First-principles data

TiCo (Pm-3m) by DFT-PBEsol → lattice constant a 2.936 Å [experimental value: a = 2.988 Å (cubic)]
CuCr2S4 (I41/amd), neutral Cu vacancy, 28-atom cell by DFT-PBEsol → density of states within about 0.4 eV of the Fermi level 0.451 states/eV per atom, spin polarisation near the Fermi level 78.79 %, net spin moment of the cell 19.19 μB, largest spin moment on one atom 2.695 μB
LiFeSSe (P3m1, #156) by DFT (LDA) → density of states within about 0.2 eV of the Fermi level 0.560 states/eV per atom, mean Fermi velocity 4.113 10⁵ m/s, elastic constant C11 104.0 GPa, elastic constant C12 98.94 GPa, elastic constant C13 39.24 GPa, elastic constant C33 104.1 GPa
GaAl5N6 (Cm, #8), neutral nitrogen vacancy (site 3 of 6), 36-atom cell, from the pure elements by DFT-PBE → defect formation energy 5.84 eV
GeSi2N4 (Cc, #9), neutral nitrogen vacancy (site 1 of 4), 28-atom cell by HSE06@PBE → theoretical widest gap near the Fermi level 1.546 eV, theoretical gap between filled and empty levels 0.959 eV, net spin moment of the cell 0.999 μB, largest spin moment on one atom 0.206 μB
zinc-blende CdSe (F-43m), (110) surface, 6.6 Å film by revPBE → theoretical smallest direct gap 1.526 eV [experimental value: bulk CdSe (zincblende, F-43m): band gap = 1.7 eV (300 K)]
cubic argentous oxide, (111) slab, 11.1 Å film by SevenNet-l3i5 (machine-learned potential) → surface energy 0.43 J/m²
NbPO5 (niobium oxide phosphate) (P4/nmm, #129), hafnium dopant on a niobium site, 1 in 4 by DFT-HSE06 (remark: doubtful: a missing or small moment may come from starting with too little spin, or none) → net spin moment of the cell 0.000 μB, largest spin moment on one atom 0.002 μB